{"formula": "I-42d AgInS2(101) on Fm-3m LaP(100)", "xc": "r2SCAN+rVV10", "work of separation [J/m2]": 0.90, "shortest nearest-neighbour distance across the interface [Å]": 2.42, "interface dipole Δ [eV]": 1.15}
{"formula": "F-43m AlAs(100) on I-42d ZnSnP2(100), fit 2", "xc": "r2SCAN+rVV10", "remark": "not checked against measurements", "band offset VBM(AlAs) − VBM(ZnSnP2) [eV]": -0.23, "band offset CBM(AlAs) − CBM(ZnSnP2) [eV]": 0.15}
{"formula": "interface between Cr3V and a-ZrO2", "xc": "r2SCAN meta-GGA", "remark": "a learned potential made the glass; this method failed a lab check: effective work function on HfO₂", "EWF [eV]": 3.962}
{"formula": "Pd5B2/AlGaN2(000-1) metal-semiconductor junction", "xc": "r2SCAN with HSE06 band edges", "remark": "this method failed its lab check", "φ_Bn [eV]": 2.35, "φ_Bp [eV]": 1.83}
{"formula": "MoSi2/Ga2AsP(110) metal-semiconductor junction", "xc": "r2SCAN with HSE06 band edges", "remark": "this method failed a lab check: a barrier's change between two contacts on one III–V crystal; this method failed a lab check: a barrier's change between two nitrides or other such compounds on Si or Ge", "φ_Bn [eV]": 1.13, "φ_Bp [eV]": 0.68}
{"formula": "cubic Sc4C3(110)/cubic BaF2(110) heterostructure", "xc": "r2SCAN+rVV10 with HSE06 band edges", "band offset VBM(Sc4C3) − VBM(BaF2) [eV]": 6.99, "band offset CBM(Sc4C3) − CBM(BaF2) [eV]": -0.88}
{"formula": "PtSTe/GaSe vdW heterojunction", "xc": "HSE06 with r2SCAN's spin-orbit shift", "computed band gap E_g of GaSe [eV]": 2.983, "computed band gap E_g of PtSTe [eV]": 1.230}
{"formula": "P42/mnm TaO2(100) on P6/mmm LaCu2(10-11)", "xc": "r2SCAN+rVV10", "work of separation [J/m2]": 1.48, "shortest nearest-neighbour distance across the interface [Å]": 2.20, "V_CPD [eV]": 1.63}
{"formula": "LiF(001) (rock salt structure)/Rh(001) interface", "xc": "r2SCAN+rVV10", "interfacial separation [Å]": 2.70}
{"formula": "Al0.875Ga0.125P/GaAs0.5P0.5 on GaP(001)", "xc": "HSE06 with spin–orbit coupling", "band offset CBM(GaAs0.5P0.5) − CBM(Al0.875Ga0.125P) [eV]": 0.524, "band offset VBM(Al0.875Ga0.125P) − VBM(GaAs0.5P0.5) [eV]": -0.911, "computed band gap E_g of Al0.875Ga0.125P [eV]": 2.203, "computed band gap E_g of GaAs0.5P0.5 [eV]": 1.816}
{"formula": "perovskite LaLuO3(100) deposited on fcc Pt(100)", "xc": "r2SCAN+rVV10", "remark": "an idealized interface; this method failed its lab check", "reciprocal of the frozen-ion interface capacitance per unit area [m²/F]": -0.6, "ΔEOT in the optical (ion-clamped) limit [Å]": -0.2}
{"formula": "pyrite-type PdAs2(111)/α-Zn2SiO4(21-31)", "xc": "r2SCAN+rVV10 with HSE06 band edges", "remark": "this method failed a lab check: a barrier's change between two metals on one substrate", "φ_Bn [eV]": 1.74, "φ_Bp [eV]": 3.11}
{"formula": "interface between crystalline NbVN2 and a-HfSiO4, with 4.5 interfacial O atoms per nm²", "xc": "r2SCAN with HSE06 band edges", "remark": "a learned potential made the glass; doubtful", "φ_Bp [eV]": 3.145}
{"formula": "Mo3Os/Cd2SeTe(110) metal-semiconductor junction", "xc": "r2SCAN with HSE06 band edges", "remark": "this method failed its lab check", "φ_Bn [eV]": -0.30, "φ_Bp [eV]": 1.39}
{"formula": "tetragonal TiAlN2(001) [rock salt (100)] deposited on tetragonal Fe2B(101)", "xc": "r2SCAN+rVV10", "work of separation [J/m2]": 3.13, "shortest nearest-neighbour distance across the interface [Å]": 2.01, "V_CPD [eV]": -2.61}
{"formula": "SiGe3 covered by a-Ga0.6Hf0.4O1.03N0.44", "xc": "r2SCAN with hybrid band edges", "remark": "a learned potential made the glass; this method failed its lab check", "band offset CBM(Ga0.6Hf0.4O1.03N0.44) − CBM(SiGe3) [eV]": 0.94, "band offset VBM(SiGe3) − VBM(Ga0.6Hf0.4O1.03N0.44) [eV]": 2.383}
{"formula": "cubic TaIr3(110) deposited on rhombohedral La2GeI2(0001)", "xc": "r2SCAN+rVV10", "remark": "this method failed a lab check: work of separation", "work of separation [J/m2]": 0.94}
{"formula": "VB(101) (CrB structure)/Bi(0001) interface", "xc": "r2SCAN+rVV10", "work of separation [J/m2]": 1.73, "work of adhesion (limited to the metal's work of cohesion) [J/m2]": 0.62, "θ_c [deg]": 0, "interfacial separation [Å]": 1.60}
{"formula": "tetragonal Bi2O2Te(103)/trigonal BaMg2P2(0001) heterostructure", "xc": "r2SCAN+rVV10 with HSE06 band edges", "band offset VBM(Bi2O2Te) − VBM(BaMg2P2) [eV]": 0.21}
{"formula": "cubic SrTiO3(100) deposited on half-Heusler TmNiSb(100)", "xc": "r2SCAN+rVV10", "work of separation [J/m2]": 1.74, "shortest nearest-neighbour distance across the interface [Å]": 1.82, "interface dipole Δ [eV]": -0.02}
{"formula": "Fm-3m ThP(100) on R-3m CuAlO2(01-12)", "xc": "r2SCAN+rVV10 with HSE06 band edges", "remark": "this method failed a lab check: a barrier's change between two metals on one substrate", "φ_Bn [eV]": 0.82, "φ_Bp [eV]": 2.68}
{"formula": "trigonal HfS2(0001)/orthorhombic SiS2(100) heterostructure", "xc": "r2SCAN+rVV10 with HSE06 band edges", "band offset VBM(HfS2) − VBM(SiS2) [eV]": 0.09, "band offset CBM(HfS2) − CBM(SiS2) [eV]": -1.94}
{"formula": "delafossite PtCoO2(01-12)/rhombohedral NaHF2(01-12)", "xc": "r2SCAN+rVV10 with HSE06 band edges", "remark": "this method failed a lab check: a barrier's change between two metals on one substrate", "φ_Bn [eV]": 3.95, "φ_Bp [eV]": 5.46}
{"formula": "MgCu2/ZnO(0001) metal-semiconductor junction", "xc": "r2SCAN with HSE06 band edges", "remark": "this method failed its lab check", "φ_Bn [eV]": -0.85, "φ_Bp [eV]": 3.35}